{"compound": "Ca2AgSi", "space_group": "R3m, #160", "method": "r²SCAN+rVV10", "mean Bader charge (Ca) [e]": 1.07, "mean Bader charge (Ag) [e]": -1.01, "mean Bader charge (Si) [e]": -1.13}
{"compound": "BaNiSi", "space_group": "P2_13, #198", "method": "r2SCAN", "mean Bader charge (Ba) [e]": 1.17, "mean Bader charge (Ni) [e]": -0.75, "mean Bader charge (Si) [e]": -0.43}